Computed values

ωB97X-D3(BJ) gives the gas-phase abstraction ScCl3 + SiH3 → ScCl2 + SiH3Cl a reacting Sc-Cl bond length in reactant 1 of 2.27 Å, a Sc-Cl Mayer BO (reacting bond, reactant 1) of 1.09 and a Hirshfeld partial charge on the Sc atom of the first reactant of 0.70 e.